Calculated properties

1. arsenic telluride (As2Te3) (#12), 2D slab, 1 layer: CHGNet 0.3.0+D3(BJ) (machine-learned potential) energy of cleavage 0.5 J m⁻²